Calculations on interstitial Na (Na_{i}) in GeAsSe in Pnna, No. 52 with the study of a defect in DD-RSH-CAM (with r2SCAN+rVV10's lattice and size correction) yield a defect's donor level by DD-RSH-CAM, below the conduction-band bottom of 0.27 eV, a defect's acceptor level by DD-RSH-CAM, above the valence-band top of 2.29 eV and a defect's deepest level by DD-RSH-CAM, from the nearer band edge of 0.27 eV.